Within LAK on r²SCAN geometries, an O atom (bonded to 1 In and 3 Ga; to 1 In and 2 Ga without the defect; 3.31 Å from the defect) at an O vacancy (charge +2; the missing O was bonded to 2 In and 1 Ga; nearest metals Ga at 2.6 Å, In at 2.6 Å, In at 2.8 Å, In at 3.2 Å and In at 3.4 Å) in amorphous In-Ga oxide (In:Ga = 2:1) (remark: such values missed their lab check; a learned potential made the glass; includes a lasting rearrangement of the glass) is found to have a ¹⁷O quadrupole coupling constant (C_Q) of -2.97 MHz.
Within r²SCAN+rVV10, Ti(NMe2)4 adsorbed on hydroxylated rutile SnO2(110), with 4.7 terminal OH and 4.7 bridging OH per nm² (undissociated, 0.78 molecules/nm²) (remark: the gap nearly closes, so it's sensitive to the cell and method; at best metastable, as a reacted form is lower in r2SCAN+rVV10) is found to have a net Bader charge of the adsorbate of 0.15 e and a shift in the local vacuum level above the surface upon adsorption of -0.64 eV.
Within ωB97X-D3(BJ), the transition state of the gas-phase oxidative addition Ni(CO)3 + H2S → NiH(SH)(CO)3 (singlet path) is found to have a length of the breaking S–H bond of 3.02 Å, a Mayer bond index of the breaking S···H bond of 0.00, a length of the forming Ni–S bond of 2.34 Å, a Mayer bond order of the forming Ni-S bond of 0.71, a length of the forming Ni–H bond of 1.45 Å and a Mayer bond order of the forming Ni-H bond of 0.74.
The band of the Si-O stretch of OH bonded to Hf and Si (mixed with the torsion of OH bonded to Si; 2 modes per cell) at the reacting site before the step Hf-O-H* + SiCl4 → Hf-O-SiCl3* + HCl (earlier: HfCl4 binds at O-H and loses Cl as HCl, then H2O replaces the grafted group's Cl with OH, releasing HCl (three times)) on α-cristobalite SiO2(101) surface with 4.9 single silanol groups per nm² (lateral cell size 1.6 nm²) was studied in r²SCAN+rVV10 (remark: not checked against measurements), where its IR intensity per cell with the field normal to the surface equals 35 km/mol.
gaseous AsH2(OSiMe3) (name: (trimethylsiloxy)arsine) was studied in binary-encounter-Bethe (BEB) theory on Hartree-Fock orbitals with an ωB97M-V threshold (remark: this method missed its lab check), where its maximum total electron-impact ionization cross section equals 17.2 Å².
Within DFT (r2SCAN), an unsupported 0.46-nm-thick nanosheet with (111) faces, made of W in Im-3m (5-monolayer film, J ∥ [10-1], 300 K) (remark: not checked against measurements; very sensitive to the Fermi level) is found to have a relative conductivity σ/σ_bulk (constant-τ approximation, same τ for both) of 0.159.
Within harmonic transition-state theory on RPBE//rev-vdW-DF2, CH2OH* → CH2* + OH* on Al-terminated NiAl(100) is found to have a log₁₀ of the forward rate constant kf (s⁻¹) at 200 °C of 9.1, a log₁₀ of the forward rate constant kf (s⁻¹) at 300 °C of 9.9, a log₁₀ of the forward rate constant kf (s⁻¹) at 400 °C of 10.5 and a log10 of the reverse reaction rate per site in s⁻¹ at unit coverages and 300 °C of -6.7.
Ge at the Σ11 (332)[1-10] symmetric tilt grain boundary in bcc Mo (solute coverage of one atom per 0.93 nm²) was studied in DFT (r2SCAN) (remark: this method missed its lab check), where its lowest segregation energy, referenced to a substitutional site in bulk Mo (negative values favour segregation) equals -0.73 eV.
Within r²SCAN on HSE06 geometries, Al(Hf)-W(Hf) in ordered Hf0.5Zr0.5O2 in Pc (polar orthorhombic phase, Hf and Zr in alternate (001) planes, charge -2, spin 3/2, about C1 symmetry, nucleus: O with 1 Zr at 2.11 Å, 1 W at 2.13 Å and 1 Hf at 2.14 Å, 2.13 Å from the atom with the most spin) is found to have an atomic spin population (Voronoi partitioning) of 0.095 electrons.
Within rev-vdW-DF2, a single N atom adsorbed on clean TaC(100) (remark: not checked against measurements) is found to have an adatom adsorption energy, E_ads = E(slab+atom) − E(slab) − E(atom) of -5.414 eV.
An In atom (bonded to 5 O; 2.98 Å from the defect) at an O vacancy (charge +2; the missing O was bonded to 2 In and 1 Zn; nearest metals In at 2.4 Å, Zn at 2.6 Å, In at 2.8 Å, In at 3.0 Å and In at 3.1 Å) in amorphous indium zinc oxide with an atomic In:Zn ratio of 2:1 was studied in DFT (r2SCAN) (remark: not checked against measurements; a learned potential made the glass; without the cell's charged background, about 0.2 eV higher per unit of positive charge; with the core hole its sign may differ), where its ΔEB(In 1s, initial state) with respect to the pristine-film In average equals -0.42 eV and its initial-state chemical shift of the In 1s XPS binding energy from the same atom's defect-free value equals -0.06 eV.
the reaction SiH3N(CH3)2* → N(CH3)2* + SiH3* on Ni/Si-terminated NiSi(111) precovered with 1.9 dmap per nm² (1.54 nm² cell, dmap: 1-dimethylamino-2-propoxide) was studied in rev-vdW-DF2 (remark: this method missed its lab check on clean surfaces' barriers; the layer has a lower arrangement that the search missed; any barrier to entering the layer is left out), where its transition-state energy referenced to the vapor-phase reactant equals -0.63 eV.
one B adatom on bare c-TaN(100) (distorted) was studied in rev-vdW-DF2 (remark: not checked against measurements; a lower site may have been missed; a soft, vacancy-free slab, unlike the real crystal; one such structure, met by chance), where its E_ads relative to the isolated atom, incorporated or surface-restructured configuration equals -6.483 eV.
a GaSe multilayer of 4 layers stacked AbbA-CaaC-AccA-CbbC (stacking sequence read from the bottom up, capital letters denote anions) was studied in rev-vdW-DF2 with spin-orbit coupling (remark: not checked against measurements), where its VBM relative to the vacuum level above (at 0.11 of the way from Γ to K) equals -5.426 eV, its contribution of layer 1 from the bottom to the valence band maximum equals 16 %, its contribution of layer 2 from the bottom to the valence band maximum equals 34 %, its contribution of layer 3 from the bottom to the valence band maximum equals 34 %, its contribution of layer 4 from the bottom to the valence band maximum equals 16 % and its CBM at Γ vs. vacuum (top surface) equals -4.409 eV.
Within harmonic transition-state theory on rev-vdW-DF2, the splitting of surface-bound AlH(CH3)2 into surface-bound Al(CH3)2 and H on the Al/Sc-terminated (111) face of Al3Sc already carrying 5.2 adsorbed iodine atoms per square nanometer (simulation cell of 1.16 nm² in the surface plane) (remark: this method missed its lab check on clean surfaces' barriers; an adsorbed state may be short-lived) is found to have a log₁₀ of the forward rate constant kf (s⁻¹) at 200 °C of 11.8, a log₁₀ of the forward rate constant kf (s⁻¹) at 300 °C of 12.0 and a log₁₀ of the forward rate constant kf (s⁻¹) at 400 °C of 12.1.
The point defect Mn(Zr) in monoclinic ZrO2 in P21/c (charge -1, spin 2, about C1 symmetry, nucleus: O with 3 Zr at 2.07 to 2.13 Å, 2.78 Å from the atom with the most spin) was studied in PBEsol on HSE06 geometries, where its isotropic hyperfine parameter a for ¹⁷O equals -2.05 MHz, its anisotropic ¹⁷O hyperfine coupling constant b (A∥ = a + 2b) equals -0.98 MHz, its ¹⁷O quadrupole coupling constant equals 1.66 MHz and its atomic spin population (Voronoi partitioning) equals 0.018 electrons.